{"compound": "hexagonal Ga2Mg6Ni", "space_group": "P-62m, No. 189", "method": "SevenNet-l3i5 (machine-learned potential)", "K0 [GPa]": 51}